DFT results

Formula, Symmetry, System, Functional, Remark, Result, measured
pyrite-type CoSe2, -, -, DFT (r2SCAN), -, calculated band gap 0.0 eV, "band gap 0 eV (pyrite, a metal, no gap)"
Al1 Co2 W3, "P4/mmm, tetragonal", -, DFT (r2SCAN), -, average volume per atom 14 Å3/atom, -
Ca1 Ge2 In1 Ru1, "C2/m, monoclinic", -, DFT (r2SCAN), -, average volume per atom 21 Å3/atom, -
Ge1 In2 Se5, "R-3m, rhombohedral", -, r2SCAN+rVV10, -, average volume per atom 24 Å3/atom, -
Fe1 O5 Sc1 Zn2, "P63/mmc, hexagonal", -, r2SCAN+U, -, bulk modulus K 172 GPa, -
Cd3 Hg2 Se5, "R-3m, rhombohedral", -, r2SCAN+rVV10, -, net magnetization 0.0 μ_B/atom, -
CdI2-type SiS2, -, -, hybrid DFT (HSE06), -, "calculated smallest direct band-gap energy E_g,dir 2.83 eV", -
Fe4 Ge1 O8, "P63mc, hexagonal", (0001)-oriented surface, DFT (r2SCAN), may be polar, surface energy γ 1.0 J/m2, -
Bi1 O5 Y2, "P-1, triclinic", -, r2SCAN+rVV10, -, net magnetization 0.0 μ_B/atom, -
tetragonal Na3SbS4, P-421c, (001) surface, DFT (r2SCAN), -, surface energy γ 0.3 J/m2, -
H6 La1 Y3, "R-3m, rhombohedral", -, r2SCANh, -, calculated band gap 0.0 eV, -
O2 Zr1, "Pbcn, orthorhombic", without spin polarization, r2SCAN+U, -, heat of formation -3.8 eV/atom, O2 Zr1 (phase not stated): formation enthalpy -1080 kJ/mol (298 K)